{"compound": "TaFeO₄", "space_group": "I4₁md", "system": "transition: Néel", "method": "r²SCAN+U fit to orders, Monte Carlo", "Néel point from a spin-model fit to magnetic orders [K]": 172, "observed": "TaFeO4 (P42/mnm): Néel temperature 180 K"}
{"compound": "CrBa₂F₆", "space_group": "P2₁/c", "method": "r²SCAN+U", "computed direct gap Eg^dir [eV]": 2.34}
{"compound": "MnBe₄N₄Cl", "space_group": "I4̄", "method": "r²SCAN+rVV10", "net magnetization [μB per atom]": 0.20}
{"compound": "VMnSe₂", "space_group": "Fd3̄m", "method": "r2SCAN", "max. atomic moment [Bohr magnetons]": 4.37, "magnetisation μ0M [T]": 0.00, "energy of the lowest non-ferromagnetic order relative to the ferromagnetic state [meV per magnetic atom]": -58}